Computed values

HfAl5 (space group Cmmm), -1% uniaxial strain along [001]; WC+SOC; calculated E_g: 0.00 eV